DFT results

| compound | system | method | remark | result |
|---|---|---|---|---|
| low-density a-InGaZnO$_{4}$ model with ρ = 5.53 g·cm⁻³ | O atom (bonded to 4 In; 3.52 Å from the defect) at interstitial H (charge -1; as a hydroxyl; nearest metals Ga at 2.4 Å, In at 2.6 Å, In at 2.7 Å, Ga at 2.7 Å and Ga at 2.9 Å) | LAK on r²SCAN geometries | such values missed their lab check; a learned potential made the glass; metals trap two of the electrons, and in HSE06 such forms are almost never as stable as charge +1 | electric quadrupole coupling constant C_Q of the O-17 nucleus -2.15 MHz |
| amorphous In-Ga-Zn-O (In:Ga:Zn = 5:1:6) | O atom (bonded to 4 Zn; 3.41 Å from the defect) at interstitial H (charge +1; as a hydroxyl; nearest metals Zn at 2.3 Å, In at 2.4 Å, In at 2.5 Å, Zn at 2.6 Å and In at 3.0 Å) | r2SCAN | such values missed their lab check; a learned potential made the glass | electric quadrupole coupling constant C_Q of the O-17 nucleus -1.78 MHz; electric-field-gradient (EFG) asymmetry η 0.69 |
| amorphous In-Ga-Zn oxide (In:Ga:Zn = 10:1:1) | O atom (bonded to 4 In; 2.74 Å from the defect) (the lower in coupling of 2 such) at an O vacancy holding one H (charge +1; as H on metal; the missing O was bonded to 4 In; nearest metals In at 2.2 Å, In at 2.2 Å, In at 2.3 Å, In at 2.3 Å and In at 3.4 Å) | LAK on r²SCAN geometries | such values missed their lab check; a learned potential made the glass | electric quadrupole coupling constant C_Q of the O-17 nucleus -1.36 MHz |
| amorphous In-Ga-Zn-O (In:Ga:Zn = 1:1:4) | O atom (neighbours Zn at 2.01 Å (which has 4 O), Zn at 2.02 Å (4 O), Zn at 2.05 Å (4 O), Zn at 2.07 Å (4 O); 1.93 Å from the defect) at an O vacancy (charge +2; the missing O was bonded to 4 Zn; nearest metals Zn at 2.0 Å, Zn at 2.1 Å, Zn at 2.2 Å, Zn at 2.8 Å and Zn at 3.3 Å) | LAK on r²SCAN geometries | such values missed their lab check; a learned potential made the glass | electric quadrupole coupling constant C_Q of the O-17 nucleus 1.17 MHz; electric-field-gradient (EFG) asymmetry η 0.54 |
| amorphous In-Ga-Zn oxide (In:Ga:Zn = 2:2:1) | O atom (bonded to 2 In and 1 Ga; 2.99 Å from the defect) at interstitial H (charge -1; as H on metal; nearest metals In at 1.7 Å, In at 3.1 Å, In at 3.2 Å, Ga at 3.4 Å and Ga at 3.5 Å) | LAK on r²SCAN geometries | such values missed their lab check; a learned potential made the glass; usually not the lowest form at this charge; includes a lasting rearrangement of the glass | electric quadrupole coupling constant C_Q of the O-17 nucleus 5.15 MHz |